| crystal | system | method | remark | partial charge of the reacting Al atom at the transition state from Bader analysis [e] | partial charge of the reacting O atom at the transition state from Bader analysis [e] | partial charge of the reacting Hf atom at the transition state from Bader analysis [e] | partial charge of the reacting N atom at the transition state from Bader analysis [e] |
|---|---|---|---|---|---|---|---|
| a-Al$_2$O$_3$ (7.2 OH/nm²) | reaction [C2H3O2]* + Hf(NMe2)4 → NMe2* + [C2H3O2]Hf(NMe2)3* (Hf(NMe2)4 = tetrakis(dimethylamido)hafnium) at a full inhibitor layer of acetic acid (bound by AcOH + OH* → C2H3O2* + H2O; 5.4 per nm²), less one molecule per cell,, lateral cell area: 1.11 nm² | r²SCAN+rVV10 | one patch of a glass that a learned potential made; the reference layer relaxed to a lower form; the slab has a lower form | 2.58 | -1.39 | 2.47 | -1.26 |